Calculated properties

1. bare (010) surface of NiSi (space group Pnma, b < a and b < c), surface Ni atom (bonded to 4 Si, and to Cl of the adsorbate; 0.2 Å above the adsorbate-free surface's top heavy atom) beside intact adsorbed InCl3, coverage 0.89 × 10¹⁴ cm⁻²: r2SCAN ΔSCF on r2SCAN+rVV10 geometries (remark: its lab check passed, but had no case like this; the thin slab distorts; the surface is metastable, as it has a lower form; partly dissociated, with a bond stretched by over 18%; at best metastable, as a reacted form is lower) ΔEB(Ni 2p3/2) relative to the substrate line -0.83 eV, ΔBE_initial(Ni 2p3/2) vs. substrate peak -0.79 eV, relaxation contribution to the Ni 2p3/2 chemical shift with respect to the substrate peak -0.04 eV